Calculated properties

At the r2SCAN+SOC level, a (11-20)-oriented surface of Ba-Pt compound Ba2Pt (R-3m) (11.3 Å slab) shows a vacuum work function of 2.2 eV. According to r2SCAN+SOC, a (100)-oriented surface of La-Pt-Pd-Ga compound LaPtPdGa2 (P4/nmm) (6.5 Å slab) has a vacuum work function of 3.8 eV. At the r2SCAN level, a (100)-oriented surface of Ti2C (titanium carbide) (Pnma) (5.0 Å slab) shows a vacuum work function of 2.8 eV. According to PBEsol, a (100)-oriented surface of Ca4Sb2N (I4/mmm) (7.1 Å slab) has a vacuum work function of 3.4 eV. According to vdW-DF-C09, a (100)-oriented surface of TaAsTe (Immm) (5.4 Å slab) has a vacuum work function of 4.6 eV. At the PBEsol level, a (100)-oriented surface of ordered Zr0.75Ti0.25N (I4/mmm) (6.7 Å slab) shows a vacuum work function of 2.4 eV. At the PBEsol level, a (10-10)-oriented surface of Sc-Rh-Pd-Ga compound Sc3Rh2PdGa3 (P-62m) (6.2 Å slab) shows a vacuum work function of 3.6 eV. At the r2SCAN level, a (10-10)-oriented surface of Zr3CuAl3Si2 (zirconium copper aluminum silicide) (P-62m) (5.8 Å slab) shows a vacuum work function of 3.5 eV. According to r2SCAN, the (100) surface of GeSiCSn (Pmm2) (16.2 Å film) (remark: doubtful) has a vacuum work function of 4.8 eV. According to r2SCAN, a (110)-oriented surface of Y-Sc-Ru-Ag compound YScRuAg (P4mm) (11.7 Å slab) has a vacuum work function of 3.6 eV. At the PBEsol level, a (001)-oriented surface of LaCuGe2 (lanthanum copper germanide) (Cmcm) (6.3 Å slab) shows a vacuum work function of 4.1 eV. At the vdW-DF2 level, the (001) surface of TaNbWMo3 (P21/m) (8.5 Å film) shows a vacuum work function of 4.4 eV.